Task: estimate the r²SCAN+rVV10 result for the band of the bend of CH bonded to two C and Hf (mixed with the C-C stretch of CH bonded to two C and Hf; the highest in wavenumber of 6 such; 2 modes per cell) at the reacting site after the step O-H* + HfCp(NMe2)3 → O-Hf(C5H5)(NMe2)2* + HNMe2 on alpha-cristobalite SiO2 (101) surface carrying 4.9 × 10¹⁴ single silanols/cm² (1.6 nm² surface cell) (remark: the product may have lower forms).
Answer: relative contribution of the named vibration to the band 48 %

Task: estimate the r²SCAN+rVV10 result for the band of the wag of PH2 bonded to Si (one mode per cell) at the reacting site after the step PH3(g) → PH2* + H* (at the two atoms of one dimer (bare Si and bare C)) on bare Si(001)-2×1 (2.4 nm² surface cell) (remark: the product may have lower forms).
Answer: relative contribution of the named vibration to the band 71 %